| Crystal | Case | Method | Remark | Ge 2p core-level shift relative to the perfect crystal [eV] | Ge 2p initial-state CLS vs. defect-free bulk [eV] | ΔE<sub>B</sub>(Ge 2p) due to final-state effects (vs. the pristine host) [eV] |
|---|---|---|---|---|---|---|
| Ge | N<sub>Ge</sub> center, at the measured lattice, charge -1, atom: Ge with 3 Ge at 2.46 to 2.47 Å and 1 N at 3.05 Å, 3.1 Å from the defect | r2SCAN ΔSCF | such values missed their lab check; one k-point can split like atoms by about 0.3 eV | -1.07 | -1.02 | -0.05 |